formula & space group & case & functional & result \\
\hline
RuSi & Pm-3m & Cd migration by the vacancy mechanism, on Ru's site, paired with a vacancy of Ru & r2SCAN & Bader charge of Cd (in the lowest state) 0.24 e; magnetic moment of Cd (in the lowest state) 0 μB; relaxation volume (in the lowest state) 3.4 Å³; shortest Cd-Si distance (in the lowest state) 2.62 Å; shortest Cd-Ru distance (in the lowest state) 2.85 Å \\
CuAl$_{2}$ & I4/mcm & cadmium diffusion via vacancies, on Al's site, paired with a vacancy of Al & r2SCAN & Bader charge of Cd (at the transition state) -0.26 e; magnetic moment of Cd (at the transition state) 0 μB; relaxation volume (at the transition state) 5.0 Å³; shortest Cd-Cu distance (at the transition state) 2.64 Å; shortest Cd-Al distance (at the transition state) 2.79 Å \\
OsAl & Pm-3m & Cd migration by the vacancy mechanism, on Os's site, paired with a vacancy of Os & r2SCAN & Bader charge of Cd (in the lowest state) -0.45 e; magnetic moment of Cd (in the lowest state) 0 μB; relaxation volume (in the lowest state) 5.2 Å³; shortest Cd-Al distance (in the lowest state) 2.72 Å; shortest Cd-Os distance (in the lowest state) 2.94 Å \\
single Cd atom on suspended single-layer 1T-ZrS$_{2}$ with one V_S in the top face & - & where it lands from below & r2SCAN+rVV10 & Bader charge of Cd 0.08 e; Hirshfeld moment of Cd 0.00 μB; net spin moment 0.0 μB; shortest Cd-S distance 3.52 Å \\
CdS & F-43m & - & r2SCAN & Bader charge of Cd (on the site beside 4 S) 0.92 e; Bader charge of S (on the site beside 4 Cd) -0.92 e \\
zinc-blende InP & F-43m & Cd on In's site next to N on P's site, charge -1, atom: Cd with 1 N at 2.30 Å and 3 P at 2.59 Å, part of the defect & r2SCAN & Bader charge of Cd (ground state) 0.73 e \\
IrAl & Pm$\bar{3}$m & cadmium dopant on an aluminum site (CdAl) & r2SCAN & Bader charge of Cd 0.52 e; magnetic moment of Cd 0 μB; relaxation volume 6.2 Å³; shortest Cd-Ir distance 2.68 Å; shortest Cd-Al distance 2.99 Å \\
Nb$_{4}$N$_{3}$ & I4/mmm & cadmium hopping between interstitial positions & r2SCAN & Bader charge of Cd (at the transition state) -0.70 e; magnetic moment of Cd (at the transition state) 0 μB; relaxation volume (at the transition state) 26.0 Å³; shortest Cd-Nb distance (at the transition state) 2.46 Å; shortest Cd-N distance (at the transition state) 3.00 Å \\
zinc-blende CdTe & F-43m & P on Te's site next to interstitial H, charge 0 & r2SCAN & Bader charge of Cd (mean over 3 atoms 2.8 Å from the defect's centre) 0.61 e; Bader charge of Cd (one atom 3.1 Å from the defect's centre) 0.59 e; Bader charge of Te (mean over 3 atoms 4.4 Å from the defect's centre) -0.59 e; Bader charge of Te (mean over 4 atoms 4.6 Å from the defect's centre) -0.60 e; Bader charge of Te (mean over 3 atoms 4.9 Å from the defect's centre) -0.60 e \\